First-principles data

1. 6-layer stack of BN in Ab Bc Ca Bc Ab Bc stacking, sites lettered from the bottom, anions in capitals: DFT-LDA (remark: not checked against measurements) lattice constant (fixed at the monolayer value) 2.489 Å, electrostatic potential jump from the vacuum below to the vacuum above 151.1 mV, vertical 2D polarization (up is positive) 1.338 pC/m
2. a-SiO2 with 4.1 surface OH sites per nm², etch step (*O)2SiF2 + HF(g) + iPrOH(g) → (*O)SiF3 + *OH + CH3(CH(CH3)(OH))(g) (HF breaking the Si-O back bond, with iPrOH as the proton's relay; once the site has reacted with 1 HF), at the Si that starts bonded to F at 1.57, F at 1.58, O at 1.60 and O at 1.61 Å, whose 1.61 Å bond breaks, 1.45 nm² cell: HSE06-D3(BJ)//r²SCAN+rVV10 with a CCSD(T) cluster correction (remark: r2SCAN+rVV10 missed its lab check on barriers; one patch of a glass that a learned potential made; one site of one small amorphous model; the surface is metastable, as it has a lower form) forward barrier from the adsorbed state 0.71 eV, overall Ea (max. rise from any state to a later one, incl. desorption) 1.00 eV
3. earliest intermediate in the H2O2 oxidation, in water, of the In-As linkage of the InAs cluster model In(OH)2(H2O)-AsH2, 1 further explicit water, etchant at 1 mol/L, multistep oxidation; at this point: with the bond whole and no new group other than water on the metal after the oxidant has split: ωB97M-V/SMD//B3LYP-D4 WBI(In–As_leaving) 0.57, IAO partial charge of the central In 1.48 e, IAO charge on the leaving As 0.78 e
4. aluminum on the gallium site near the interface of a-Al2O3 on a-InGa3Zn2O8, 1.1 Å into the amorphous InGa3Zn2O8 from interface 1, at a site bonded to 4 O: TASK (remark: one site in one model; shallow levels aren't counted; includes a wider rearrangement of the stack) lowest-formation-energy charge state across the whole amorphous InGa3Zn2O8 band gap 0.00 e
5. intermediate of the gas-phase ligand exchange MoO2(acac)2 + BH3 → MoH(O)2(acac) + BH2OC(CH3)(CHC(CH3)(O)), singlet, with both the old and the new bonds; acac: acetylacetonate: PW6B95-D3(BJ)//ωB97X-D3(BJ) (remark: not checked against measurements) enthalpy change from the free reactants at 298 K -50.4 kJ mol⁻¹
6. cubic C (space group Fd-3m, #227), Sn substituting for C at the Lomer dislocation, Burgers vector 1/2⟨110⟩, line along ⟨110⟩, glide plane (001), core structure: 5/7 ring, one defect per 10.1 Å of line: DFT (r2SCAN) (remark: the crystal between the cell's cores is strongly sheared) d_min(Sn–X) in bulk, X = any neighboring atom, charge state 0 1.88 Å, q_Löwdin(Sn), bulk, defect charge 0 1.38 e, relaxation volume Ω_rel in the bulk for charge state 0 17.1 Å^3
7. grain-boundary diffusion of S along the (11-21)[1-100] symmetric tilt boundary of hcp Ru: DFT (PBEsol) (remark: the same calculation in r2SCAN missed its lab check) migration energy of the S–vacancy pair on Ru sites along [1-100] 1.67 eV, migration energy of the S–vacancy pair on Ru sites along [11-2-6] 1.80 eV, energy barrier for S interstitial or interstitialcy migration along [1-100] 0.85 eV, energy barrier for S interstitial or interstitialcy migration along [11-2-6] 1.07 eV
8. amorphous In-Ga-Zn-O (In:Ga:Zn = 1:3:6), O atom (bonded to 1 In and 3 Zn; 3.47 Å from the defect) at an O vacancy holding one H (charge +1; as H on metal; the missing O was bonded to 1 Ga and 3 Zn; nearest metals Zn at 1.7 Å, Zn at 2.1 Å, Ga at 2.7 Å, Zn at 2.7 Å and Ga at 3.5 Å): LAK on r²SCAN geometries (remark: such values missed their lab check; a learned potential made the glass) ¹⁷O quadrupolar coupling constant C_Q -0.78 MHz
9. Ga_Si defect near the interface of Si3N4 with the polar faces of Al0.25Ga0.75N, 2.8 Å into the amorphous Si3N4 from interface 2, the N face, (000-1), of Al0.25Ga0.75N against Si3N4, at a site bonded to 4 N: hybrid DFT (HSE06) (remark: one site in one model) net spin magnetic moment in charge state +1 0.00 μ_B, shortest bond length of the Ga atom, to N, charge state +1 1.842 Å, intrinsic atomic orbital (IAO) partial charge of Ga in charge state +1 0.96 e
10. single F atom inserted into amorphous Ru80P20, in one cell, at the most stable site, with nearby atoms Ru 2.17, Ru 2.25, Ru 2.45, Ru 2.47 Å away, without zero-point energy: RPBE on rescaled r²SCAN geometries (remark: not checked against measurements; a most stable site has a host atom moved to another place, and a lower one may have been missed; a learned potential made the glass) energy change per atom on dissolving from F2 gas into the most stable site -0.39 eV
11. anionic HF2⁻ cleavage of the Sn-O bond of the Sn(CH3)2(OH)-OSn(OH)2CH3 cluster (tin-oxo resist model) in water, 3 further explicit waters, etchant at 1 mol/L, a path on which the metal first binds the new group: PBE0-D3(BJ)/SMD//B3LYP-D4 (remark: this method missed its lab check; includes the metal's uptake of water; the metal may hold too few waters; forms with a further bridge, which can be much lower, were left out) ΔGRC relative to isolated reactants (T = 25 °C) 12.9 kJ mol⁻¹, G_rel of the Sn–F bond-forming, H-transfer transition state TS1 (25 °C, zero at separated reactants) 20.3 kJ mol⁻¹, ΔG of the first intermediate (bond unbroken, new non-aqua ligand on the metal) vs. separated reactants at 25 °C -10.6 kJ mol⁻¹, Gibbs free energy change at 25 °C from the separated reactants to the second intermediate, with the bond intact and a new non-water ligand on the metal center -27.4 kJ mol⁻¹, Gibbs free energy of TS3 (2 H transfers) relative to the separated reactants at 25 °C 10.6 kJ mol⁻¹, ΔG(separated reactants → Int3, 25 °C) with the bond unbroken and a new metal-bound group other than H₂O -26.7 kJ mol⁻¹
12. 4H-SiC, aluminum–scandium complex (Al_Si–Sc_Si), in its lowest form at each charge: DD-r²SCAN (remark: not checked against measurements) lowest eigenvalue of the elastic dipole tensor in charge state -1, with the Fermi level at the VBM (positive for lattice expansion) 15.4 eV, P2 (principal elastic dipole components ordered P1 ≤ P2 ≤ P3, positive = expansive), q = -1, EF = E_VBM 20.2 eV, maximum eigenvalue of the elastic dipole tensor Pij for q = -1 and EF = E_VBM (positive = expansive) 20.9 eV